Simulation summary

N dangling bond bonded to two Si, close to the interface of Si₂N₂O on (001) Si, 4.7 Å into the amorphous Si2N2O from interface 2, total charge 0, reaction: N-H + H′2 → N-H′ + HH′
functional: RPBE
remark: one path at one site in one model; not checked against measurements
barrier for the forward reaction: 2.60 eV
backward barrier: 2.60 eV
reaction energy (negative = exothermic): 0.00 eV

Cl-covered Ge(111), reaction H(g) + Cl* → HCl(g) (abstraction by a radical) at a surface Ge atom, 1.25 nm² cell
functional: RPBE//r2SCAN+rVV10
remark: r2SCAN+rVV10 missed its lab check on barriers
Ea (relative to the adsorbed state): 0.10 eV
saddle-point energy relative to the separated reactants: 0.12 eV
Eb,rev referenced to the adsorbed products: 1.41 eV
overall energy barrier including desorption (largest rise from any state to a later one): 0.12 eV

P_Rh at the Σ3 (112)[11̄0] STGB in CsCl-type RhAl, one impurity atom per 0.87 nm²
functional: DFT (PBEsol)
remark: not checked against measurements
ΔW_sep per solute atom (Rice-Wang), solute at the most stable site of either fracture surface, negative for embrittlement: -2.71 eV

non-defect O atom near the interface of a-InGaZnO₄ with an a-Al₂O₃ overlayer, 3.9 Å into the amorphous InGaZnO4 from interface 2, total charge +1, reaction: O-H → H on another O, sought towards the channel's middle
functional: HISS + transition-state theory with a kT/h prefactor
remark: one path at one site in one model; may include a change elsewhere in the stack; the reactants have a lower arrangement; not checked against measurements
log10(k_forward [s⁻¹]), ZPE included, at 125 °C: 10.8
log10(k_forward [s⁻¹]), ZPE included, at 400 °C: 11.9

SiCl4 adsorbed on graphite(0001), coverage 0.77 per nm², intact
functional: r2SCAN+rVV10
total Bader charge summed over the adsorbate atoms, net of nuclear charge: 0.00 e
Δφ upon adsorption: 0.01 eV

gaseous TaHF, name: fluorohydridotantalum
functional: ωB97M-V//ωB97X-D3(BJ)
remark: a ground state's spin is unsure
cation relaxation energy (E_relaxed − E_neutral geometry): -0.41 eV
negative-ion energy change on relaxing from the neutral's geometry: -0.04 eV

Mo(110) surface with a 1/2 ML (2×1) oxygen overlayer in threefold sites, C atom (in C3H9Si; bonded to 3 H and Si; one of 3 alike) of reacted SiHMe3 (split into C3H9Si (on O) and H (on Mo)), adsorption density 0.89 nm⁻²
functional: r2SCAN+rVV10
remark: other products may be lower
bonded C–H distance: 1.09 Å
bonded C–Si distance: 1.86 Å
height along the surface normal, measured from the adsorbate-free slab's topmost heavy atom: 2.4 Å

amorphous Ga-Zn oxide (Ga:Zn = 1:1), Zn atom (neighbours O at 1.98, 1.99, 2.02 and 2.09 Å; nearest metal Ga at 2.98 Å; 4.38 Å from the defect) at an O vacancy (charge +1; the missing O was bonded to 4 Zn; nearest metals Zn at 1.9 Å, Zn at 1.9 Å, Zn at 2.1 Å, Zn at 2.8 Å and Ga at 3.3 Å)
functional: LAK on r2SCAN geometries
remark: a learned potential made the glass; this form is never the stable one in HSE06
atomic s spin population ρs in the PAW sphere: 0.003 electrons
p-electron spin moment of the atom within its PAW sphere: 0.001 electrons
l = 2 spin population in the atom's PAW augmentation sphere: 0.002 electrons

gas-phase dissociative electron attachment e⁻ + InH2(NEtMe) → InH(NEtMe)⁻ + H
functional: B2GP-PLYP-D3(BJ)//ωB97X-D3(BJ)
remark: not checked against measurements
thermochemical threshold at 0 K: 1.32 eV

amorphous HfO2, reaction Hf-O + HBr → Hf-Br + H-O of one molecule with one Hf-O bond, at one 2.26 Å bond picked as typical, with the attacked Hf bonded to 7 O, and the leaving O to 4 Hf at angles of 103°, 114° and 137° to the bond
functional: PBE0-D3(BJ) on r2SCAN+rVV10 geometries
remark: a learned potential made the glass
theoretical gamma-point energy gap of the simulation cell before exposure to the molecule: 6.11 eV

cubic Nb (niobium metal) (Im3̄m), Sc replacing Nb at the coherent twin interface with (112) twin plane, after shear displacement parallel to the boundary plane, starting from the ideal structure
functional: PBEsol on r2SCAN geometries
remark: not checked against measurements; the reference site may not be converged
segregation energy at the site closest to the fault plane (negative = bound): -0.174 eV

a-TiO₂ with an OH site density of 4.1 sites/nm², reaction O-H* + MoCl5 → O-MoCl4* + HCl at a full inhibitor layer of aniline (bound by aniline + OH* → C6H6N* + H2O; 2.7 per nm²), less one molecule per cell,, surface cell area 1.46 nm², p = 10 Pa
functional: transition-state theory on optB88-vdW//r2SCAN+rVV10
remark: not checked against measurements; from a constrained structure, not a true saddle; its electronic state is in doubt; one patch of a glass that a learned potential made; the products lie above the transition state; with estimated vibrations
log10(net TOF / s⁻¹) at 250 °C, without competing reactions: 4.1
log10(net TOF / s⁻¹) at 400 °C, without competing reactions: 4.1
log10(net TOF / s⁻¹) at 550 °C, without competing reactions: 3.9

4H-silicon carbide, point defect O_C, 4H stacking, hexagonal C position, uncharged defect, O relaxed off-centre, N_def = 1·10²⁰ cm⁻³, orientation-averaged
functional: r2SCAN + T-matrix and Boltzmann transport
remark: this method missed its lab check; rough, as a distortion around the defect is nearly unstable
phonon thermal conductivity at room temperature with mean free paths limited to 20 nm by boundary scattering: 24.4 W/m-K
phonon thermal conductivity at room temperature with mean free paths limited to 100 nm by boundary scattering: 49.1 W/m-K
phonon thermal conductivity at room temperature with mean free paths limited to 1000 nm by boundary scattering: 72.9 W/m-K

O-terminated TiN(111) with 1 ML O on the sites of the next N layer and H on 1/3 of the O atoms, reaction O-H* + MoOF4 → O-MoF4(OH)*, 0.93 nm² periodic slab model
functional: r2SCAN+rVV10
H–O bond length of the newly formed bond in the product: 1.01 Å
Mo–O bond length of the newly formed bond in the product: 2.27 Å

amorphous InGaZnO₄, O atom (bonded to 1 In and 2 Ga; 3.11 Å from the defect) at interstitial H (charge -1; as H on metal; nearest metals Ga at 1.6 Å, Zn at 2.9 Å, Ga at 3.2 Å, In at 3.2 Å and Ga at 3.3 Å)
functional: LAK on r2SCAN geometries
remark: such values missed their lab check; a learned potential made the glass; usually not the lowest form at this charge
¹⁷O quadrupole coupling constant (C_Q): -3.99 MHz

SiH₂CH₃/NiSi₂(111) (Si-terminated)
functional: RPBE//rev-vdW-DF2
remark: the same calculation in rev-vdW-DF2 missed its lab check
formation energy relative to CH₄(g), SiH₄(g) and H₂(g): 0.07 eV

AlMe3 adsorbed on hydroxylated rutile SnO2(110), with 4.7 terminal OH and 4.7 bridging OH per nm², coverage 0.78 per nm², intact
functional: HSE06-D3//r2SCAN+rVV10
remark: not checked against measurements; depends on the slab's thickness; at best metastable, as a reacted form is lower in r2SCAN+rVV10
ΔE_ads relative to ½ Al2(CH3)6(g): -0.84 eV

electron-impact dissociative attachment of CBr₃I gas forming CBr₃ and I⁻
functional: ωB97M-V//ωB97X-D3(BJ)
remark: not checked against measurements
thermochemical threshold at 0 K: -1.32 eV

1T-HfS2 (P-3m1), interstitial B
functional: HSE06 + a hydrogenic model with r2SCAN's band mass
remark: a lower state may be missing; this method missed its lab check
(+2/+1) level relative to the valence band maximum: 1.74 eV
(+2/+1) level's depth below the conduction band minimum: 0.10 eV
(+1/0) level relative to the valence band maximum: 1.81 eV
donor ionization energy (+1/0): 0.02 eV

a-InGaZnO (In:Ga:Zn = 5:1:3) with one O atom replaced by F, O site, original bond lengths 1.88 Å (Ga) and 2.16, 2.18, 2.23 Å (In), Fermi energy at the CBM, relative to ½F₂ and ½O₂
functional: DD-PBE0
remark: a learned potential made the glass; not checked against measurements; one site in one model
formation energy at charge +1: -0.99 eV

O vacancy in the vicinity of the a-Al₂O₃/a-ZrO₂ interface, within a-Al₂O₃, 4.2 Å beyond interface 2, first shell of 3 Al
functional: HSE06 hybrid DFT
remark: one site in one model; includes a wider rearrangement of the stack; a lower structure may be missing; this method missed its lab check
thermodynamic transition level ε(+2/0) relative to the valence band maximum of amorphous ZrO₂: 4.34 eV
E_CBM(a-ZrO₂) − ε(+2/0): 0.73 eV
thermodynamic transition level ε(+2/0) relative to the valence band maximum of amorphous Al₂O₃: 4.08 eV
E_CBM(a-Al₂O₃) − ε(+2/0): 1.35 eV

adsorbed H₂O on a bare β-Si₃N₄ (0001) surface, coverage 0.67 per nm², reacted: split into OH (on Si) and H (on N), 1 O-H bond opened
functional: rev-vdW-DF2//r2SCAN+rVV10
remark: not checked against measurements; the surface is metastable, as it has a lower form; other products may be lower
reaction energy for chemisorption from the gas, with reaction at the surface (negative = exothermic): -3.82 eV

gaseous Mn(O2CH)2, name: bis(formato)manganese
functional: binary-encounter-Bethe (BEB) theory on Hartree-Fock orbitals with an ωB97M-V threshold
remark: not checked against measurements; Hartree-Fock's electronic state may differ from DFT's
total electron ionization cross section at 100 eV: 11.7 Å²
total electron ionization cross section at 200 eV: 10.4 Å²
total electron ionization cross section at 500 eV: 6.70 Å²
total electron ionization cross section at 1000 eV: 4.23 Å²

pair of neutral N and Ca atoms in vacuum, different orbitals for different spins, lowest state found
functional: scalar-relativistic r2SCAN
spin-squared expectation value ⟨S²⟩ at 0.1 Å: 3.75
spin-squared expectation value ⟨S²⟩ at 0.125 Å: 3.75
spin-squared expectation value ⟨S²⟩ at 0.15 Å: 3.75
spin-squared expectation value ⟨S²⟩ at 0.2 Å: 3.75
spin-squared expectation value ⟨S²⟩ at 0.25 Å: 3.75
spin-squared expectation value ⟨S²⟩ at 0.3 Å: 0.75